DFT results

- clean (100) surface of silicon with p(2×2) ordering of buckled dimers, S atom (in FS; bonded to F, and to Si of the surface) of reacted SF4 (split into FS (on Si) and 3 × F (on Si)), coverage 0.85 per nm²: r2SCAN on r2SCAN+rVV10 geometries (remark: other products may be lower) net Bader charge of the sulfur atom in the ground state -0.05 e
- the reaction cyclo[CH2CH2CH2CH2CH2]* → cyclo[CH2CH2CH2CH2CH]* + H* on Si-terminated hexagonal MoSi2(10-11): harmonic transition-state theory on RPBE//rev-vdW-DF2 (remark: the barrier may be too low, as DFT didn't follow the whole path) base-10 logarithm of the per-site reverse rate constant in s⁻¹ at 300 °C and unit coverages -2.3, log10 of the probability of reaction per surface impingement from the gas at 300 °C -20.9
- ordered In0.75Al0.25As in P-43m, In-site Ga (Ga(In)), an ordered alloy, in the growth that favours it most, with chemical potentials relative to the elements of -0.16 eV for Ga and 0 eV for In: r2SCAN+rVV10 with HSE06 band edges (remark: not checked against measurements) defect formation energy at the valence band maximum (q = 0) 0.10 eV, formation energy (EF = Eg/2) 0.10 eV
- reaction Rh(CH2CHCHCH2)Cp(g) + 9 NH3(g) → Rh(s) + 9 HCN(g) + 29/2 H2(g): ωB97M(2) with measured sublimation enthalpies (remark: the same calculation in ωB97M-V missed its lab check) enthalpy change of the reaction at 298 K 14.65 eV